According to SevenNet-0 (machine-learned potential), the (100) surface plane of CoB (cobalt monoboride) (Pnma, orthorhombic) (thickness t = 10.3 Å) has a specific surface energy of 2.48 J/m².

At the r2SCAN meta-GGA level, CdSnSbBi (R3m) shows a density of states N(E) averaged over approximately EF ± 0.4 eV of 0.166 states/eV per atom.

At the PET-OMat-S (machine-learned potential) level, a neutral aluminum-on-gallium antisite defect (site 1 of 3) in Ga3Al2P5 (Cm, monoclinic) (30-atom supercell, referenced to the pure elements) shows an E_f of -0.41 eV.

At the PW91 level, Cs4Li2InGaCl12 (I4/mmm, tetragonal) shows a hole conductivity effective mass (directional harmonic mean) of 1.678 mₑ.